First-principles data

Ba2TiO4 in the Ruddlesden-Popper structure, (001) epilayer, biaxial strain -2%, SG I4/mmm, ideal R-P axes, a ≤ b; r2SCAN+rVV10 (remark: not checked against measurements); a 3.920 Å; b 3.920 Å; unit cell parameter c 13.481 Å; volume per f.u. 103.59 Å³; average bond angle at anions shared by neighboring octahedra 180.0 degrees
wurtzite AlN doped with La (8.33% of all cation sites), with the dopants restricted to alternating c-planes, fully relaxed Al44La4N48 supercell; r2SCAN+rVV10 (remark: not checked against measurements); lattice constant a 3.174 Å; c lattice parameter 5.093 Å
rutile TiO2 with 2 Ga for Ti and 1 O vacancy in 8 formula units, lowest arrangement found, (110) film at 0% biaxial strain, space group P1, the ideal rutile cell's axes a ≤ b; PBEsol (remark: not checked against measurements; for one orientation of the dopants); a 4.593 Å; b 4.596 Å; unit cell parameter c 2.968 Å; volume per f.u. 31.32 Å³; max(abs(α − 90°), abs(β − 90°), abs(γ − 90°)) 1.9 degrees
hexagonal SrHg2 [P6/mmm]; r2SCAN (remark: the lattice has imaginary phonons at 295 K in one or more functionals); a 5.033 Å; unit-cell parameter c 3.919 Å [experiment: a = 4.929, c = 3.869 Å (AlB2 type)]